Simulation summary

crystal; symmetry; theory; result
SrAu5Al2; Immm; r²SCAN; "mean Bader charge (Sr) 1.48 e; mean Bader charge (Au) -1.05 e; mean Bader charge (Al) 1.88 e"
ordered Mg₁.₅Zn₃.₅Au; No. 166; r²SCAN; "mean Bader charge (Mg) 1.57 e; mean Bader charge (Au) -1.05 e; mean Bader charge (Zn) -0.37 e"
Sr4Zn3In; Pmm2; r²SCAN; "mean Bader charge (Sr) 1.26 e; mean Bader charge (Zn) -1.21 e; mean Bader charge (In) -1.41 e"
terbium pyrosilicate; No. 2; r²SCAN; "mean Bader charge (Tb) 2.28 e; mean Bader charge (Si) 3.31 e; mean Bader charge (O) -1.60 e"
intermetallic Ti₂Nb₅Mo; No. 139; r²SCAN; "mean Bader charge (Ti) 0.80 e; mean Bader charge (Nb) -0.16 e; mean Bader charge (Mo) -0.81 e"
intermetallic Zr₅Mn₄Pd; No. 123; r²SCAN; "mean Bader charge (Zr) 0.91 e; mean Bader charge (Mn) -0.79 e; mean Bader charge (Pd) -1.35 e"
hexagonal MnScO₃; -; r2SCAN+U; "mean Bader charge (Mn) 1.80 e; mean Bader charge (Sc) 2.13 e; mean Bader charge (O) -1.31 e"
lanthanum(III) selenite; No. 62; r²SCAN; "mean Bader charge (La) 2.30 e; mean Bader charge (Se) 2.05 e; mean Bader charge (O) -1.19 e"
chromium tin fluoride CrSnF₅; No. 71; r2SCAN+U; "mean Bader charge (Cr) 2.08 e; mean Bader charge (Sn) 1.73 e; mean Bader charge (F) -0.76 e"
niobium iron boride NbFeB₂; No. 62; r²SCAN; "mean Bader charge (Nb) 1.46 e; mean Bader charge (Fe) 0.19 e; mean Bader charge (B) -0.82 e"
Nb₄AuGeC₂; No. 187; r²SCAN; "mean Bader charge (Nb) 1.44 e; mean Bader charge (Au) -1.09 e; mean Bader charge (Ge) -0.89 e; mean Bader charge (C) -1.89 e"
V2WTe6; C2/m; r2SCAN+rVV10; "mean Bader charge (V) 1.13 e; mean Bader charge (W) 0.73 e; mean Bader charge (Te) -0.50 e"
Sr₁₀Mg₂Fe₃Mo₅O₃₀; No. 2; r2SCAN+U; "mean Bader charge (Sr) 1.64 e; mean Bader charge (Mg) 1.76 e; mean Bader charge (Fe) 1.93 e; mean Bader charge (Mo) 2.74 e; mean Bader charge (O) -1.31 e"
intermetallic ZnGa₈; No. 139; r²SCAN; "mean Bader charge (Zn) 0.09 e; mean Bader charge (Ga) -0.01 e"
intermetallic Sr₂Pd₄AuSn₃; No. 115; r²SCAN; "mean Bader charge (Sr) 1.44 e; mean Bader charge (Pd) -0.74 e; mean Bader charge (Au) -0.60 e; mean Bader charge (Sn) 0.22 e"
SrIrInSn; R3m; r²SCAN; "mean Bader charge (Sr) 1.38 e; mean Bader charge (Ir) -1.48 e; mean Bader charge (In) 0.05 e; mean Bader charge (Sn) 0.05 e"
intermetallic Ba₄RhAu; No. 14; r²SCAN; "mean Bader charge (Ba) 0.90 e; mean Bader charge (Rh) -1.99 e; mean Bader charge (Au) -1.60 e"
barium nickel phosphide BaNi₃P₃; No. 223; r²SCAN; "mean Bader charge (Ba) 1.36 e; mean Bader charge (Ni) 0.05 e; mean Bader charge (P) -0.50 e"
intermetallic YRh₂Sn; No. 123; r²SCAN; "mean Bader charge (Y) 1.66 e; mean Bader charge (Rh) -0.93 e; mean Bader charge (Sn) 0.20 e"
Sr₃IBr₅; No. 65; r2SCAN+rVV10; "mean Bader charge (Sr) 1.60 e; mean Bader charge (I) -0.77 e; mean Bader charge (Br) -0.81 e"
barium strontium antimonide Ba₂Sr₂Sb₃; No. 12; r2SCAN+rVV10; "mean Bader charge (Ba) 1.28 e; mean Bader charge (Sr) 1.36 e; mean Bader charge (Sb) -1.76 e"
bromobenzeneboronic acid; No. 2; r2SCAN+rVV10; "mean Bader charge (C) -0.14 e; mean Bader charge (H) 0.26 e; mean Bader charge (B) 2.31 e; mean Bader charge (O) -1.45 e; mean Bader charge (Br) -0.12 e"
Ti₄InC₂As; No. 187; r²SCAN; "mean Bader charge (Ti) 1.54 e; mean Bader charge (In) -0.83 e; mean Bader charge (C) -2.08 e; mean Bader charge (As) -1.17 e"
TiCoB; P-62m; r²SCAN; "mean Bader charge (Ti) 1.54 e; mean Bader charge (Co) -0.39 e; mean Bader charge (B) -1.14 e"
C₁₂H₂₀N₁₀O₆Zn; No. 2; r2SCAN+rVV10; "mean Bader charge (Zn) 1.42 e; mean Bader charge (C) 0.35 e; mean Bader charge (O) -1.28 e; mean Bader charge (N) -0.63 e; mean Bader charge (H) 0.42 e"
EuAg2GeSe4; I222; r2SCAN+rVV10; "mean Bader charge (Ag) 0.29 e; mean Bader charge (Eu) 1.52 e; mean Bader charge (Ge) 1.02 e; mean Bader charge (Se) -0.78 e"
Zr6MoAu; I4/mmm; r²SCAN; "mean Bader charge (Zr) 0.50 e; mean Bader charge (Mo) -1.17 e; mean Bader charge (Au) -1.81 e"
intermetallic CaY₂Cu₄Ga₂; No. 12; r²SCAN; "mean Bader charge (Ca) 1.37 e; mean Bader charge (Y) 1.57 e; mean Bader charge (Cu) -0.77 e; mean Bader charge (Ga) -0.72 e"
intermetallic TbNiAl₂; No. 63; r²SCAN; "mean Bader charge (Tb) 1.43 e; mean Bader charge (Ni) -3.11 e; mean Bader charge (Al) 0.84 e"
intermetallic Mg₆In₂Al; No. 189; r²SCAN; "mean Bader charge (Mg) 1.39 e; mean Bader charge (In) -2.59 e; mean Bader charge (Al) -3.14 e"
tantalum indium carbide Ta₃InC; No. 63; r²SCAN; "mean Bader charge (Ta) 0.91 e; mean Bader charge (In) -0.68 e; mean Bader charge (C) -2.07 e"
intermetallic BaCaMgZn; No. 216; r²SCAN; "mean Bader charge (Ba) 0.89 e; mean Bader charge (Ca) 1.23 e; mean Bader charge (Mg) -0.79 e; mean Bader charge (Zn) -1.33 e"